PBE0-D3(BJ) on r²SCAN+rVV10 geometries run on vitreous Ga2O3, one Kr atom, at one cell's bottleneck, in a ring of 6 Ga and 6 O atoms, centred 1.16 Å from the nearest atom of the undisturbed glass, closest contact Kr to O 2.64 Å (remark: not checked against measurements; a learned potential made the glass; bonds of the glass change; a lower path may be missing) finished: gas permeation barrier, taken as the maximum insertion energy along the easiest path through the glass with respect to the free gas = 5.69 eV, activation energy for diffusion, from the most stable site to the top of the easiest path through the glass = 5.17 eV
HSE06 ΔSCF on r²SCAN geometries run on amorphous In-Ga-Zn oxide (In:Ga:Zn = 3:1:2), O atom (neighbours Ga at 1.93 Å (which has 5 O), In at 2.18 Å (6 O), In at 2.20 Å (6 O), In at 2.23 Å (5 O); 3.97 Å from the defect) at an O vacancy with one H 2.0 Å away (charge -1; as H on metal; the missing O was bonded to 3 In; the metals nearest to the vacant site are In at 1.7 Å, In at 1.7 Å, In at 2.2 Å, Ga at 3.6 Å and Ga at 3.6 Å) (remark: not checked against measurements; a learned potential made the glass; metals trap two of the electrons, and in HSE06 such forms are almost never as stable as charge +1; without the cell's charged background, about 0.2 eV higher per unit of positive charge) finished: oxygen 1s core-level binding energy minus its mean value in the film without defects = -0.36 eV
PBEsol ΔSCF on HSE06 geometries run on SiO2 on (1-100) GaN, Si atom (bonded to 4 O at 1.60 to 1.75 Å; 2.7 Å from the defect's centre; 2.7 Å into the amorphous SiO2 from the interface) at an O vacancy (charge +2; 4.3 Å into the amorphous SiO2 from the interface) in a stack (remark: atoms' shifts narrowly missed their lab check; one small model of the interface; the frozen core made Si's shifts 12% too large in test molecules) finished: Si 2p BE shift vs. the same atom without the defect = 1.50 eV, initial-state part of the defect-induced Si 2p BE shift (same atom, with vs. without the defect) = 1.67 eV, final-state term of ΔEB(Si 2p) relative to the same atom in the defect-free model = -0.17 eV
RPBE//rev-vdW-DF2 run on reaction AlH(Me-amd)* → AlH* + Me-amd* on Al/Cu-terminated η2-CuAl(001) (axes b < c < a), Me-amd: N,N'-dimethylacetamidinate finished: activation barrier relative to the adsorbed reactant = 0.71 eV
ωB97M-V/SMD//B3LYP-D4 run on fourth transition state in the aqueous cleavage of the Si-O bond of Si(C6H5)(OH)2-OSiH3 (a cluster model of a low-k film or a silane's monolayer) by HF with H3O⁺, 3 further explicit waters, etchant at 1 mol/L, its parts already together, associative path; at this point: Si-O breaks finished: WBI of the Si–O bond to the leaving group = 0.18, IAO charge on the central Si atom = 1.86 e, IAO partial charge of the leaving oxygen atom = -0.87 e
r²SCAN+rVV10//PBE0-D3(BJ) run on gas-phase reaction CH2CCHNH2 → CH2CCH + NH2 (remark: not checked against measurements) finished: 298 K enthalpy of reaction = 302.9 kJ/mol
PBEsol on HSE06 geometries run on elemental silicon, nitrogen-bismuth pair (N_i–Bi_Si), charge +1, spin 1/2, about Cs symmetry, nucleus: Bi with 4 Si at 2.64 to 2.77 Å, part of the defect, 3.38 Å from the atom with the most spin (remark: sensitive to the k-mesh; the isotropic part lacks core polarization) finished: Fermi contact hyperfine coupling of ²⁰⁹Bi = 2719 MHz, b for ²⁰⁹Bi (A∥ = a + 2b) = 31.8 MHz
rev-vdW-DF2 run on bare amorphous InGaZnO4, band of the Al-C stretch of CH3 bonded to Al (one mode per cell) at the reacting site before the step AlMe2* → AlMe* + Me* (earlier: AlMe3 monomer dissociates at its bond to Me), 1.2 nm² cell (remark: not checked against measurements; one small patch, and a learned potential made the glass) finished: out-of-plane IR intensity per cell = 3.1 km/mol
r²SCAN+rVV10 run on monoclinic HfO2(001) bearing 7.6 bridging OH per nm² (hydroxylated), reaction O-H* + (O)2Zr(NMe2)2* → (O)3Zr(NMe2)* + HNMe2 (later ligand exchange; following O-H* + Zr(NMe2)4 → O-Zr(NMe2)3* + HNMe2 and then O-H* + O-Zr(NMe2)3* → (O)2Zr(NMe2)2* + HNMe2; the grafted Zr is bonded to three O of the surface), 1.06 nm² cell (remark: may be largely strain) finished: zero-point vibrational energy correction to the reaction energy with the products separated = -0.03 eV
r²SCAN + transition-state theory with a kT/h prefactor run on a regular Al-O bond near the interface of Al2SiO5 on GaN(0001), 1.4 Å into the amorphous Al2SiO5 from interface 1, the Ga face, (0001), of GaN against Al2SiO5, total charge 0, reaction: among the atoms of Al-O + HF, a step that breaks O-H, O-Al, O-Al, Al-F, Al-O and Al-F and forms O-H, Al-O, Al-F and Al-O (remark: one path at one site in one model; a more direct path may be much lower; an end point may not be fully relaxed; more than one step, with one saddle converged; not checked against measurements) finished: common logarithm of the forward rate coefficient in s⁻¹, with zero-point correction, at 125 °C = 1.7, common logarithm of the forward rate coefficient in s⁻¹, with zero-point correction, at 400 °C = 6.5
RPBE//r²SCAN+rVV10 run on GaN(10-10) whose top Ga and N atoms carry one OH and one H respectively, after adsorbing 6.1 HCl per nm², reaction HCl(g) → HCl(surface, split or whole), 0.99 nm² cell (remark: not checked against measurements; a rebuilt layer, which a real surface needn't reach) finished: integral reaction energy at this coverage, averaged from zero coverage = -0.63 eV, average ΔE of reaction over the coverage range from 4.1 per nm² to the present coverage = -0.54 eV
r²SCAN on r²SCAN+rVV10 geometries run on unsupported (100) nanosheet comprising 6 cationic layers of orthorhombic Pca21-Hf0.5Zr0.5O2, polar axis c, Hf and Zr in alternate planes, 1×2 cell, bare, doped with 1 N for O and 1 F for O per 51 Å² cell, dopants in the outermost cation layer at the face with the lower vacuum level before doping (remark: the same calculation in r2SCAN+rVV10 missed its lab check; the doped film is only metastable; the doped film is only metastable with the dopants in the middle) finished: dopant E_seg vs. mid-film position (favorable if negative) = -0.801 eV per N